First-principles data

Crystal & Symmetry & Case & Method & Remark & Result \\
\hline
Sr$_2$IrPtIn$_4$ & Amm2, #38 & in the unit cell of Sr$_2$CoIrIn$_4$ & vdW-DF2 & - & electronic DOS in a window of about ±0.2 eV centered on the Fermi energy 0.548 states/eV per atom \\
Pb$_2$HgZnS$_4$ & P3m1, #156 & - & DFT-LDA & - & volume per atom 26.4 Å^3/atom \\
HfSn2Se6 & C2/m & - & vdW-DF2 & - & volume per atom 29.5 Å^3/atom \\
Hf2WIn & P4/mmm & - & PET-OMat-S (machine-learned potential) & without LO-TO splitting & highest Γ-point phonon frequency 166 cm^-1 \\